First-principles data

Al7 Ga1 Pd6 Sr4 Zn2 [I-42m] | r2SCAN+SOC (remark: doubtful: it includes the strain energy of another functional's geometry) | formation energy -0.64 eV per atom
Cd5 Hg1 S2 Se4 [P1] | DFT-r2SCAN | electron effective mass m* 0.09 m₀
K1 Na1 O4 Zn3 [Cm], neutral vacancy on the zinc sublattice (VZn) (site 3 of 3), pure-element reservoirs, 27-atom supercell | DFT-PBEsol | defect formation enthalpy ΔH_f 4.76 eV
Al1 Ga1 Sc1 Zn1 [Pmmm], neutral aluminum on the scandium site (AlSc), 32-atom supercell | DFT-r2SCAN | mean density of states in a window of roughly ±0.4 eV centred on E_F 0.325 states/eV per atom
Ir1 Mg1 Zn1 [I4mm], (110) facet, 4.4-Å-thick slab | DFT-PBEsol | mean density of states in a window of roughly ±0.2 eV centred on E_F 0.708 states/eV per atom
Mo6 Nb1 V2 W3 [Cmmm], (010) facet, 9.4-Å-thick slab | PET-OMAD-S (machine-learned potential) | surface energy per unit area 3.67 J m-2
Al1 S8 Ta4 [F-43m] | r2SCAN-L | mean density of states in a window of roughly ±0.4 eV centred on E_F 0.466 states/eV per atom
Ta2VO6 [P42/mnm], Sn substituting for V, 1 in 4 | DFT-r2SCAN (remark: not the ground state) | unit-cell parameter a 4.805 Å | lattice parameter c 9.280 Å | avg. dopant–NN distance (6 neighbors) 2.297 Å | relative change in mean atomic volume 3.266 %
Br1 Eu1 H1 [P4/nmm], (100) facet, 8.1-Å-thick slab | SevenNet-0 (machine-learned potential) | surface energy per unit area 0.40 J m-2
PbVAsO6 [P312] | DFT-r2SCAN | directionally averaged hole effective mass (harmonic mean) 0.605 m₀
2H-SnS2, lithium-for-tin substitution (LiSn), sublattice concentration 1/9 | r2SCAN+rVV10 | substitutional energy 2.69 eV
CuNiO2 [C2/m], (100) surface, 9.7 Å film | r2SCAN+rVV10 (remark: doubtful) | largest local spin magnetic moment μ_spin 1.554 μB